Computed values

According to r2SCAN, a neutral Se vacancy (site 1 of 2) in K2Cu3Se4O12 (P-1) (relative to the pure elements, supercell of 42 atoms) has an energy of formation of 4.73 eV.
At the PBEsol level, a neutral N vacancy (next to 3 Ti and 3 Zr) in ZrTiN2 (P-3m1) (32-atom cell, from the pure elements) shows an energy of formation of 3.12 eV.
According to r2SCAN+SOC, a neutral As vacancy (site 2 of 4) in Ga7P3As4 (Imm2) (relative to the pure elements, supercell of 28 atoms) (remark: doubtful: it includes the strain energy of another functional's geometry) has an energy of formation of 3.44 eV.
According to MS0, a neutral P-on-Sb antisite defect in InAlPSb (P21/m) (relative to the pure elements, supercell of 32 atoms) (remark: doubtful: it includes the strain energy of another functional's geometry) has an energy of formation of 0.08 eV.
According to r2SCAN, a neutral Ta vacancy (site 2 of 2) in Ta4InC2P (P-6m2) (relative to the pure elements, supercell of 32 atoms) has an energy of formation of 2.25 eV.
At the r2SCAN level, a neutral Zn-on-Cu antisite defect (13-fold site) in TaCu3Zn2 (P4/mmm) (relative to the pure elements, supercell of 24 atoms) (remark: doubtful) shows an energy of formation of -0.02 eV.
At the PBEsol level, a neutral Y vacancy in Y4FeGa12 (Im-3m) (relative to the pure elements, supercell of 34 atoms) (remark: doubtful) shows an energy of formation of 3.28 eV.
According to LDA, a neutral Te vacancy in Ag2InGaTe4 (I-42m) (relative to the pure elements, supercell of 32 atoms) (remark: doubtful: it includes the strain energy of another functional's geometry) has an energy of formation of 2.55 eV.
According to vdW-DF2, a neutral Ir vacancy (next to 12 Ir) in Ir3Ni (P-6m2) (36-atom supercell, Ir-rich conditions) (remark: doubtful: it includes the strain energy of another functional's geometry) has an energy of formation of -1.11 eV.
At the r2SCAN level, a neutral Al-on-Sn antisite defect in Sc6AlSn (P4/mmm) (relative to the pure elements, supercell of 32 atoms) shows an energy of formation of 0.71 eV.
At the optB88-vdW level, a neutral P-on-As antisite defect in InAl3P3As (Pmm2) (relative to the pure elements, supercell of 64 atoms) (remark: doubtful: it includes the strain energy of another functional's geometry) shows an energy of formation of -0.34 eV.
At the r2SCAN+SOC level, a neutral Pd vacancy (next to 2 Au, 6 Pd and 4 Zn) in Pd5Au2Zn2 (C2/m) (relative to the pure elements, supercell of 36 atoms) (remark: doubtful: it includes the strain energy of another functional's geometry) shows an energy of formation of 0.98 eV.
At the MS-B86bl level, a neutral C vacancy (next to 3 Mo and 3 Ta) in TaNbMo2C2 (P3m1) (24-atom cell, from the pure elements) (remark: doubtful: it includes the strain energy of another functional's geometry) shows an energy of formation of 2.37 eV.
According to LDA, a neutral Rh-on-Sn antisite (site 1 of 3) in Ba2RhIr3Sn4 (P-4m2) (30-atom cell, from the pure elements) (remark: doubtful: it includes the strain energy of another functional's geometry) has an energy of formation of 1.79 eV.
According to r2SCAN, a neutral In-on-Sc antisite defect (site 3 of 5) in Sc5In2GaN8 (Cm) (relative to the pure elements, supercell of 32 atoms) has an energy of formation of 4.68 eV.
According to PBEsol, a neutral Ba vacancy in BaAg2GaGe (P4/nmm) (relative to the pure elements, supercell of 30 atoms) has an energy of formation of 3.61 eV.
According to PBEsol, a neutral H vacancy (site 2 of 2) in K4H3F (I4/mmm) (relative to the pure elements, supercell of 32 atoms) has an energy of formation of 1.11 eV.
At the r2SCAN level, a neutral Te vacancy in K5AuO2Te (P4/mmm) (36-atom cell, from the pure elements) shows an energy of formation of 4.36 eV.
At the r2SCAN level, a neutral P vacancy (site 3 of 3) in ordered GaP0.75Sb0.25 (P3m1) (relative to the pure elements, supercell of 32 atoms) shows an energy of formation of 3.39 eV.
At the PBEsol level, a neutral Ge vacancy in Ag2HgGeS2Te2 (Fmm2) (relative to the pure elements, supercell of 32 atoms) shows an energy of formation of 1.91 eV.
According to r2SCAN+D3(BJ)-ATM, a neutral Sb vacancy (site 2 of 5) in Ga6PSb5 (Pm) (24-atom cell, from the pure elements) has an energy of formation of 2.89 eV.
At the HSE06 level, a neutral Mo-on-W antisite defect (site 3 of 3) in W4Mo2C3 (Cm) (relative to the pure elements, supercell of 27 atoms) (remark: doubtful: it includes the strain energy of another functional's geometry) shows an energy of formation of -0.16 eV.
At the r2SCAN level, neutral H at an interstitial site in AuBe5-type UNi5 (24-atom supercell, Ni-rich conditions) shows an energy of formation of -0.02 eV.
At the HSE06 level, a neutral Zn-on-Hg antisite (site 2 of 3) in Hg3Zn3Se2Te4 (Pmm2) (24-atom cell, from the pure elements) shows an energy of formation of -0.85 eV.
According to HSE06, a neutral Si-on-Pd antisite (5-fold site) in Sc2IrPd3Si4 (P-4m2) (40-atom cell, from the pure elements) (remark: doubtful: it includes the strain energy of another functional's geometry) has an energy of formation of 2.02 eV.
At the PET-OMat-S (machine-learned potential) level, a neutral Mg-on-Ga antisite defect in MgAu8Ga2 (P-1) (relative to the pure elements, supercell of 33 atoms) shows an energy of formation of -1.10 eV.
At the PET-OMat-S (machine-learned potential) level, a neutral Y-on-Sc antisite (site 2 of 2) in YSc7N8 (Fm-3m) (32-atom cell, from the pure elements) shows an energy of formation of 1.08 eV.
According to HSE06, a neutral B-on-Al antisite defect in rhombohedral NdAl3B4O12 (relative to the pure elements, supercell of 40 atoms) (remark: doubtful: it includes the strain energy of another functional's geometry) has an energy of formation of 4.14 eV.
According to PBEsol, neutral C at an interstitial site in SrAl (Cmcm) (32-atom supercell, Al-rich conditions) has an energy of formation of 1.05 eV.
According to HSE06, a neutral Ge-on-Ca antisite defect (8-fold site) in Ca4Ag3Ge (R-3m) (relative to the pure elements, supercell of 32 atoms) (remark: doubtful: it includes the strain energy of another functional's geometry) has an energy of formation of 1.15 eV.
According to LDA, a neutral S-on-Hg antisite defect in MgCd2HgS4 (P3m1) (relative to the pure elements, supercell of 32 atoms) (remark: doubtful: it includes the strain energy of another functional's geometry) has an energy of formation of 1.86 eV.
According to r2SCAN+D3(BJ)-ATM, a neutral F self-interstitial in NaBiF6 (R-3) (relative to the pure elements, supercell of 32 atoms) (remark: doubtful: it includes the strain energy of another functional's geometry) has an energy of formation of 0.83 eV.